First-principles data

ZnInGaTe2S2 [P1, no. 1] | r2SCAN+rVV10 | elastic constant C45: 0.1 GPa | elastic constant C46: -0.1 GPa | elastic constant C56: 0.2 GPa
ordered Cd0.5Zn0.5Se [Cm, no. 8] | r2SCAN+rVV10 | elastic constant C46: 6.7 GPa
Y8GeSi3Te4 [R-3m, no. 166] | r2SCAN+rVV10 | elastic constant C11: 119 GPa | elastic constant C12: 33.6 GPa | elastic constant C13: 43.2 GPa | elastic constant C33: 111 GPa | elastic constant C44: 54.6 GPa | elastic constant C14: -17.4 GPa
Na3SiO3(OH)·H2O [P21/c, no. 14] | r2SCAN meta-GGA | elastic constant C11: 91.7 GPa | elastic constant C12: 42.4 GPa | elastic constant C13: 36.2 GPa | elastic constant C22: 108 GPa | elastic constant C23: 33.6 GPa | elastic constant C33: 67.2 GPa
Rb2ScF5 [C2/m, no. 12] | r2SCAN meta-GGA | elastic constant C46: 1.7 GPa
BaNi3As2 [C2/m] | r2SCAN meta-GGA | elastic constant C46: 0.9 GPa
C17H12BrNO [P-1] | r2SCAN+rVV10 | elastic constant C11: 23.9 GPa | elastic constant C12: 12.4 GPa | elastic constant C13: 4.6 GPa | elastic constant C22: 14.3 GPa | elastic constant C23: 5.8 GPa | elastic constant C33: 38.2 GPa
Cs3LaAc2S6 [C2/m, no. 12] | r2SCAN+rVV10 | elastic constant C46: 8.4 GPa
tetragonal Heusler Rh2MnSb | r2SCAN meta-GGA | elastic constant C11: 254 GPa | elastic constant C12: 130 GPa | elastic constant C13: 155 GPa | elastic constant C33: 262 GPa | elastic constant C44: 85.4 GPa | elastic constant C66: 109 GPa
Co2Si(P2O7)2 [C2/c, no. 15] | r2SCAN+U | elastic constant C46: 3.5 GPa
La2Ga2Se [R-3m, no. 166] | r2SCAN+rVV10 | elastic constant C11: 149 GPa | elastic constant C12: 30.4 GPa | elastic constant C13: 44.7 GPa | elastic constant C33: 104 GPa | elastic constant C44: 59.9 GPa | elastic constant C14: -22.2 GPa
NaGaOSe [Pmc21] | r2SCAN meta-GGA (remark: elastically unstable) | elastic constant C44: 19.9 GPa | elastic constant C55: 14.5 GPa | elastic constant C66: -4.9 GPa
La3YSc4O12 [Pm, no. 6] | r2SCAN meta-GGA | elastic constant C46: -3.5 GPa
Ni2Pt6Ga [C2/m, no. 12] | r2SCAN meta-GGA | elastic constant C44: 105 GPa | elastic constant C55: 67.6 GPa | elastic constant C66: 100 GPa | elastic constant C15: 13.4 GPa | elastic constant C25: 5.1 GPa | elastic constant C35: -21.1 GPa
Pd2MoO6 [P42/mnm] | r2SCAN meta-GGA | elastic constant C11: 217 GPa | elastic constant C12: 171 GPa | elastic constant C13: 176 GPa | elastic constant C33: 411 GPa | elastic constant C44: 76.6 GPa | elastic constant C66: 168 GPa
Y2ZrZn3 [P-3m1] | r2SCAN meta-GGA | elastic constant C11: 135 GPa | elastic constant C12: 53.1 GPa | elastic constant C13: 39.9 GPa | elastic constant C33: 145 GPa | elastic constant C44: 30.3 GPa | elastic constant C14: 17.5 GPa
MgAgAu2 [Fm-3m, no. 225] | r2SCAN meta-GGA (remark: elastically unstable) | elastic constant C11: 103 GPa | elastic constant C12: 111 GPa | elastic constant C44: 54.5 GPa
AgGaO2 [Pna21, no. 33] | r2SCAN meta-GGA | elastic constant C11: 115 GPa | elastic constant C12: 98.4 GPa | elastic constant C13: 101 GPa | elastic constant C22: 183 GPa | elastic constant C23: 109 GPa | elastic constant C33: 136 GPa
Mn5Fe5Ga2 [C2/m, no. 12] | r2SCAN meta-GGA | elastic constant C46: 4.7 GPa
Sc4Sb3P [Cmmm] | r2SCAN meta-GGA | elastic constant C11: 135 GPa | elastic constant C12: 29.4 GPa | elastic constant C13: 66.8 GPa | elastic constant C22: 171 GPa | elastic constant C23: 30.2 GPa | elastic constant C33: 131 GPa
SrAgScS3 [P21/m, no. 11] | r2SCAN meta-GGA | elastic constant C44: 33.4 GPa | elastic constant C55: 26.3 GPa | elastic constant C66: 42.8 GPa | elastic constant C15: -12.8 GPa | elastic constant C25: 3.7 GPa | elastic constant C35: 4.7 GPa
Sc4AsSeS2 [P2/m, no. 10] | r2SCAN meta-GGA | elastic constant C44: 77.4 GPa | elastic constant C55: 78.1 GPa | elastic constant C66: 59.6 GPa | elastic constant C15: -23.1 GPa | elastic constant C25: 24.8 GPa | elastic constant C35: 1.2 GPa
AsP3 [Pm] | r2SCAN+rVV10 | elastic constant C44: 102 GPa | elastic constant C55: 22.0 GPa | elastic constant C66: 28.5 GPa | elastic constant C15: 28.7 GPa | elastic constant C25: 16.3 GPa | elastic constant C35: 12.6 GPa
Pd7BiAs2 [I4/mmm] | r2SCAN meta-GGA (remark: elastically unstable) | elastic constant C11: 191 GPa | elastic constant C12: 124 GPa | elastic constant C13: 116 GPa | elastic constant C33: 189 GPa | elastic constant C44: 44.7 GPa | elastic constant C66: -8.3 GPa